Calculated properties

formula & system & method & remark & ¹⁷O NMR quadrupolar coupling parameter C_Q [MHz] & ηQ \\
\hline
amorphous InGaZnO4 & O atom (bonded to 1 In, 1 Ga and 1 Zn; 3.41 Å from the defect) at an O vacancy (charge 0; the missing O was bonded to 1 In, 1 Ga and 1 Zn; nearest metals Zn at 1.7 Å, Ga at 1.7 Å, In at 2.5 Å, Ga at 2.6 Å and In at 2.9 Å) & r²SCAN & such values missed their lab check; a learned potential made the glass; includes a lasting rearrangement of the glass & -2.66 & 0.84 \\